Calculated properties

* Sc2CoSnGe (space group C2/m, #12): PBEsol density of states within about 0.2 eV of the Fermi level 0.619 states/eV per atom
* YCoIr4 (space group Cmmm, #65), at 10 GPa: r2SCAN+rVV10 density of states within about 0.2 eV of the Fermi level 1.198 states/eV per atom
* Mo4GeC2P (space group P-6m2, #187): rVV10 density of states within about 0.2 eV of the Fermi level 0.685 states/eV per atom
* Hf3TiFe2 (space group Amm2, #38), on the lattice of Hf3TiRu2: BLYP density of states within about 0.2 eV of the Fermi level 1.221 states/eV per atom, spin polarisation near the Fermi level -2.32 %, largest spin moment on one atom 0.813 μB
* CsCl-type CoSi (space group Pm-3m): N12 density of states within about 0.2 eV of the Fermi level 0.935 states/eV per atom, mean Fermi velocity 2.549 10⁵ m/s, spin polarisation near the Fermi level -52.45 %, largest spin moment on one atom 0.460 μB
* B2 CoGa, +3.6% uniaxial strain along [001]: PBEsol density of states within about 0.2 eV of the Fermi level 0.549 states/eV per atom, mean Fermi velocity 3.126 10⁵ m/s, energy relative to the unstrained cell 2.027 meV/atom, uniaxial stress, positive in tension 1.817 GPa
* Au6Si (space group R-3, #148): HSE06 density of states within about 0.2 eV of the Fermi level 0.222 states/eV per atom
* YMn2O6 (space group P-31m, #162): TASK density of states within about 0.2 eV of the Fermi level 0.518 states/eV per atom, spin polarisation near the Fermi level 100 %, largest spin moment on one atom 2.894 μB